* LiCa2AgCl6 (R3), -1% biaxial strain in the (0001) plane: rSCAN (remark: doubtful) harmonic mean of the directional hole effective masses 3.894 m0
* Li2ZnGeS4 (Aem2, #39): BEEF-vdW (remark: doubtful) harmonic mean of the directional hole effective masses 0.728 m0